Simulation summary

Formula, Functional, Magnetic moment [μB/atom]
PbFCl-type NdSeF, r2SCAN, 1.0